Calculated properties

Within r²SCAN+rVV10, LiSc₂Te₄ (R3̄m) is found to have a crystallographic density Dx of 5.16 g/cm^3, an energy above the convex hull of competing phases of 77 meV per atom, a cohesive energy Ec of 4.08 eV atom⁻¹ and a total density of states (TDOS) at EF of 0.34 per eV per atom.

CaY₂HfCON₂ (P4/nmm) was studied in DFT (r2SCAN), where its crystallographic density Dx equals 6.76 g/cm^3, its energy above the convex hull of competing phases equals 56 meV per atom, its cohesive energy Ec equals 6.59 eV atom⁻¹ and its total density of states (TDOS) at EF equals 0.05 per eV per atom.

NaLiGeWN₄ (I4̄) was studied in DFT (r2SCAN), where its crystallographic density Dx equals 5.58 g/cm^3, its energy above the convex hull of competing phases equals 156 meV per atom and its cohesive energy Ec equals 4.65 eV atom⁻¹.

Within DFT (r2SCAN), Li₂W₂O₇ (P1̄) is found to have a crystallographic density Dx of 6.03 g/cm^3, an energy above the convex hull of competing phases of -3 meV per atom and a cohesive energy Ec of 5.93 eV atom⁻¹.

Rh₄Pd₂Be₅ (I4mm) was studied in DFT (r2SCAN), where its crystallographic density Dx equals 9.14 g/cm^3, its energy above the convex hull of competing phases equals 26 meV per atom, its cohesive energy Ec equals 5.03 eV atom⁻¹ and its total density of states (TDOS) at EF equals 0.43 per eV per atom.

PbO (Pnma) was studied in r²SCAN+rVV10, where its crystallographic density Dx equals 9.87 g/cm^3, its energy above the convex hull of competing phases equals 35 meV per atom and its cohesive energy Ec equals 4.21 eV atom⁻¹. Experiment gives PbO (phase not stated) a density of 9.53 g/cm³ (specific gravity; yellow lead oxide, sold as litharge) and a cohesive energy of 661.5 kJ/mol (standard enthalpy of atomisation at 298 K).

CuAu₂TaTe₄ (P4̄2m) was studied in r²SCAN+rVV10, where its crystallographic density Dx equals 8.40 g/cm^3, its energy above the convex hull of competing phases equals 0 meV per atom and its cohesive energy Ec equals 4.00 eV atom⁻¹.

Nb₄Sn₂C₃ (P3̄m1) was studied in DFT (r2SCAN), where its crystallographic density Dx equals 7.51 g/cm^3, its cohesive energy Ec equals 6.58 eV atom⁻¹ and its total density of states (TDOS) at EF equals 0.388 per eV per atom.

Within DFT (r2SCAN), BaHfSi3O9 (P63) is found to have a crystallographic density Dx of 4.29 g/cm^3, an energy above the convex hull of competing phases of 24 meV per atom and a cohesive energy Ec of 6.72 eV atom⁻¹.

Within DFT (r2SCAN), ThTiN2 (Pmmn) is found to have a crystallographic density Dx of 9.49 g/cm^3, a cohesive energy Ec of 6.82 eV atom⁻¹ and a total density of states (TDOS) at EF of 0.266 per eV per atom.

PrNbO4 (C2/c) was studied in DFT (r2SCAN), where its crystallographic density Dx equals 6.01 g/cm^3 and its energy above the convex hull of competing phases equals -98 meV per atom.

Hf₈Tl₂Al₂N₅ (P3̄m1) was studied in DFT (r2SCAN), where its crystallographic density Dx equals 12.23 g/cm^3, its energy above the convex hull of competing phases equals 62 meV per atom, its cohesive energy Ec equals 6.28 eV atom⁻¹ and its total density of states (TDOS) at EF equals 0.25 per eV per atom.

CsNa₂TlSiO₄ (Ima2) was studied in r²SCAN+rVV10, where its crystallographic density Dx equals 5.24 g/cm^3 and its cohesive energy Ec equals 4.49 eV atom⁻¹.

Within DFT (r2SCAN), Ni₆Ge₂Si (P6̄2m) is found to have a crystallographic density Dx of 8.40 g/cm^3, an energy above the convex hull of competing phases of -13 meV per atom, a cohesive energy Ec of 4.85 eV atom⁻¹ and a total density of states (TDOS) at EF of 0.26 per eV per atom.

Within r²SCAN+U+rVV10, Co₃Ge₂O₅Cl₄ (Cm) is found to have a crystallographic density Dx of 4.16 g/cm^3 and an energy above the convex hull of competing phases of 63 meV per atom.

BaLa2SbTe2 (P-3m1) was studied in r²SCAN+rVV10, where its crystallographic density Dx equals 5.96 g/cm^3, its energy above the convex hull of competing phases equals 12 meV per atom, its cohesive energy Ec equals 4.92 eV atom⁻¹ and its total density of states (TDOS) at EF equals 0.31 per eV per atom.

Rb16PbTi15O40 (Cm) was studied in r²SCAN+U, where its crystallographic density Dx equals 4.00 g/cm^3 and its energy above the convex hull of competing phases equals 13 meV per atom.

Within DFT (r2SCAN), Ag₃Ta₄O₁₂ (Im3̄) is found to have a crystallographic density Dx of 8.73 g/cm^3, an energy above the convex hull of competing phases of 24 meV per atom, a cohesive energy Ec of 6.24 eV atom⁻¹ and a total density of states (TDOS) at EF of 0.43 per eV per atom.

Within DFT (r2SCAN), Ti₆Al₂Sn₂N₃ (R3̄m) is found to have a crystallographic density Dx of 5.49 g/cm^3, an energy above the convex hull of competing phases of 63 meV per atom, a cohesive energy Ec of 5.42 eV atom⁻¹ and a total density of states (TDOS) at EF of 0.52 per eV per atom.

Within DFT (r2SCAN), L12 Pt3Sn (Pm-3m) is found to have a crystallographic density Dx of 17.91 g/cm^3, an energy above the convex hull of competing phases of -48 meV per atom, a cohesive energy Ec of 5.44 eV atom⁻¹ and a total density of states (TDOS) at EF of 0.30 per eV per atom.

Within DFT (PBEsol), BaZr₄Re₃Bi (P4/nmm) is found to have a crystallographic density Dx of 10.22 g/cm^3, an energy above the convex hull of competing phases of 74 meV per atom and a total density of states (TDOS) at EF of 0.67 per eV per atom.

Within r²SCAN+rVV10, Ga₂Al₄As₆H (P1) is found to have a crystallographic density Dx of 4.08 g/cm^3, a cohesive energy Ec of 3.57 eV atom⁻¹ and a total density of states (TDOS) at EF of 0.165 per eV per atom.

MgZnGa₂Al₂Te₂Se₆ (C2) was studied in r²SCAN+rVV10, where its crystallographic density Dx equals 4.61 g/cm^3, its energy above the convex hull of competing phases equals 51 meV per atom and its cohesive energy Ec equals 3.56 eV atom⁻¹.

NiZnSn (F4̄3m) was studied in DFT (r2SCAN), where its crystallographic density Dx equals 7.93 g/cm^3, its energy above the convex hull of competing phases equals 36 meV per atom, its cohesive energy Ec equals 3.29 eV atom⁻¹ and its total density of states (TDOS) at EF equals 0.41 per eV per atom.

Within r²SCAN+rVV10, Ca₂PbSnTe₄ (P4/mmm) is found to have a crystallographic density Dx of 5.81 g/cm^3, an energy above the convex hull of competing phases of 10 meV per atom and a cohesive energy Ec of 3.75 eV atom⁻¹.

Within DFT (r2SCAN), VMn (Pm3̄m) (spin polarization neglected) is found to have a crystallographic density Dx of 7.57 g/cm^3, a cohesive energy Ec of 4.10 eV atom⁻¹ and a total density of states (TDOS) at EF of 0.24 per eV per atom.

Within DFT (r2SCAN), YNiGe (I41md) is found to have a crystallographic density Dx of 6.50 g/cm^3, an energy above the convex hull of competing phases of 24 meV per atom, a cohesive energy Ec of 5.02 eV atom⁻¹ and a total density of states (TDOS) at EF of 0.62 per eV per atom.

Within DFT (r2SCAN), CaLaN₃ (Cm) is found to have a crystallographic density Dx of 4.78 g/cm^3, an energy above the convex hull of competing phases of -12 meV per atom and a cohesive energy Ec of 5.09 eV atom⁻¹.

Within DFT (r2SCAN), PtHfO4 (Cmmm) is found to have a crystallographic density Dx of 10.30 g/cm^3, an energy above the convex hull of competing phases of 54 meV per atom and a cohesive energy Ec of 6.06 eV atom⁻¹.

Within DFT (r2SCAN), Ca2BiCl (I41/amd) is found to have a crystallographic density Dx of 4.39 g/cm^3, an energy above the convex hull of competing phases of 87 meV per atom and a cohesive energy Ec of 3.58 eV atom⁻¹.

Within DFT (r2SCAN), SrBe₃O₄ (P6̄2c) is found to have a crystallographic density Dx of 3.65 g/cm^3 and a cohesive energy Ec of 6.06 eV atom⁻¹.

CrTi₂NbN₄ (Cmmm) was studied in DFT (r2SCAN), where its crystallographic density Dx equals 6.37 g/cm^3, its energy above the convex hull of competing phases equals 104 meV per atom, its cohesive energy Ec equals 6.22 eV atom⁻¹ and its total density of states (TDOS) at EF equals 0.39 per eV per atom.